DFT results

Formula, Symmetry, Case, Theory, Remark, Result
Tl3NbS2Se2, "Fmm2, No. 42", "neutral sulfur antisite on the thallium site (STl) (6-fold site), 32-atom supercell", PBEsol, -, net spin magnetic moment per cell 0.925 Bohr magnetons; largest on-site spin moment 0.289 Bohr magnetons
Ti3N2O3, Cm, "Nb substituting for Ti (site 5 of 6), 16.7% Nb", PW91, doubtful, net spin magnetic moment per cell 0.006 Bohr magnetons; largest on-site spin moment 0.002 Bohr magnetons
VOF, "R-3m, No. 166", "substitutional lead on the vanadium site (Pb_V), site fraction 1/8", PBEsol+U, -, net spin magnetic moment per cell 13 Bohr magnetons; largest on-site spin moment 1.931 Bohr magnetons
BiSb3Se6, -, "neutral Se vacancy (site 4 of 6) in a sheet, 20-atom cell", HSE03, -, net spin magnetic moment per cell 0.000 Bohr magnetons; largest on-site spin moment 0.000 Bohr magnetons
ordered Sc0.25Ga0.25Al0.5N, "Pm, No. 6", "substitutional cadmium on the aluminum site (CdAl) (site 2 of 2), site fraction 1/8", PBE, "doubtful: the moment doesn't fit the electron count, so bands are partly filled on this k-mesh", net spin magnetic moment per cell 0.828 Bohr magnetons; largest on-site spin moment 0.076 Bohr magnetons
ordered SbSBr0.25I0.75, "Pm, No. 6", "substitutional arsenic on the sulfur site (AsS) (site 3 of 4), site fraction 1/8", PBE+D3(BJ), doubtful, net spin magnetic moment per cell 1 Bohr magnetons
EuO, "Fm-3m, No. 225", "neutral europium vacancy (VEu), 32-atom supercell", r2SCAN, -, net spin magnetic moment per cell 103 Bohr magnetons; largest on-site spin moment 6.575 Bohr magnetons
Sc8InGaAl2N12, "P-1, No. 2", "neutral scandium vacancy (VSc) (site 1 of 4), 24-atom supercell", r2SCAN, "doubtful: the moment doesn't fit the electron count, so bands are partly filled on this k-mesh", net spin magnetic moment per cell 2.742 Bohr magnetons; largest on-site spin moment 0.525 Bohr magnetons
ordered W0.5Mo0.5O3, "P4mm, No. 99", "substitutional fluorine on the oxygen site (FO) (next to 1 Mo), site fraction 1/24", PBE, doubtful, net spin magnetic moment per cell 0.000 Bohr magnetons; largest on-site spin moment 0.000 Bohr magnetons
ordered Sc0.6In0.4N, "R-3m, No. 166", "substitutional carbon on the nitrogen site (CN) (site 1 of 3), x_C = 20%", PBE, "doubtful: the moment doesn't fit the electron count, so bands are partly filled on this k-mesh", net spin magnetic moment per cell 0.656 Bohr magnetons; largest on-site spin moment 0.520 Bohr magnetons
GeTi2VO8, "Cmm2, No. 35", "neutral germanium antisite on the titanium site (Ge_Ti) (site 2 of 2), 24-atom supercell", PBE, -, net spin magnetic moment per cell 1.999 Bohr magnetons; largest on-site spin moment 0.920 Bohr magnetons
AuCrS2, "R-3m, No. 166", "neutral chromium antisite on the gold site (CrAu), 32-atom supercell", WC, -, net spin magnetic moment per cell 5 Bohr magnetons; largest on-site spin moment 4.117 Bohr magnetons
SiC, "Imm2, No. 44", "substitutional nitrogen on the carbon site (NC), 6.25% N-doped, under +2.25% (110) epitaxial strain", PBE, doubtful, net spin magnetic moment per cell 0.089 Bohr magnetons; largest on-site spin moment 0.003 Bohr magnetons
TiSnS3Se, "P3m1, No. 156", "substitutional bismuth on the tin site (BiSn), site fraction 1/4", PBE+D3(BJ), "doubtful: the moment doesn't fit the electron count, so bands are partly filled on this k-mesh", net spin magnetic moment per cell 0.555 Bohr magnetons; largest on-site spin moment 0.058 Bohr magnetons
CdTe, "P3m1, No. 156", "neutral cadmium vacancy (VCd), 36-atom supercell", PBEsol, doubtful, net spin magnetic moment per cell 0.392 Bohr magnetons; largest on-site spin moment 0.031 Bohr magnetons
SnPtS2Se2, "P3m1, No. 156", "substitutional phosphorus on the selenium site (PSe) (site 1 of 2), site fraction 1/8", rev-vdW-DF2, "doubtful: the moment doesn't fit the electron count, so bands are partly filled on this k-mesh", net spin magnetic moment per cell 0.776 Bohr magnetons; largest on-site spin moment 0.089 Bohr magnetons
MgV2O6, C2/m, "neutral O vacancy (2-fold site), 27-atom cell", r2SCAN, -, net spin magnetic moment per cell 2 Bohr magnetons; largest on-site spin moment 1.610 Bohr magnetons
CdI2, -, "substitutional aluminum on the cadmium site (AlCd) in a sheet, +2.25% in-plane biaxial strain, 25% Al doping", r2SCAN, doubtful, net spin magnetic moment per cell 1 Bohr magnetons
CdZnO2, P3m1, "N substituting for O (next to 3 Cd and 1 Zn), under -2.4% of biaxial strain in the (0001) plane (on the ordered crystal's own axes), 25% N", PBEsol, "doubtful: the moment doesn't fit the electron count, so bands are partly filled on this k-mesh", net spin magnetic moment per cell 0.506 Bohr magnetons; largest on-site spin moment 0.345 Bohr magnetons
Ga5AlN6, "R3, No. 146", "substitutional iron on the gallium site (FeGa) (site 1 of 3), x_Fe = 20%", r2SCAN, -, net spin magnetic moment per cell 5 Bohr magnetons; largest on-site spin moment 3.908 Bohr magnetons
Ge3Si3N8, Pm, "neutral Ge vacancy (site 2 of 3), 28-atom cell", rVV10, -, net spin magnetic moment per cell 3.997 Bohr magnetons; largest on-site spin moment 0.639 Bohr magnetons
ordered Hf0.25Ti0.75O2, "P-4m2, No. 115", "substitutional niobium on the titanium site (NbTi) (site 2 of 2), x_Nb = 16.7%", PBEsol, doubtful, net spin magnetic moment per cell 0.126 Bohr magnetons; largest on-site spin moment 0.036 Bohr magnetons
B3N2P, "Cm, No. 8", "neutral phosphorus vacancy (VP) (site 2 of 2), 36-atom supercell", PBE+D3(BJ), -, net spin magnetic moment per cell 1 Bohr magnetons; largest on-site spin moment 0.326 Bohr magnetons
Sb2Se2Te, -, "substitutional bromine on the tellurium site (BrTe) in a sheet, site fraction 1/7", PBE, doubtful, net spin magnetic moment per cell 0.423 Bohr magnetons; largest on-site spin moment 0.011 Bohr magnetons